DFT-HSE06 run on Mg2Zn2SeTe3 (P1), In substituting for Mg (next to 1 Se and 3 Te), 1 in 12 finished: calculated largest spacing between adjacent energy levels near the Fermi level = 1.518 eV, calculated gap between the highest occupied and lowest unoccupied levels = 0.000 eV
TASK run on O8ScTa2Y (P2) finished: effective mass of electrons = 2.08 m₀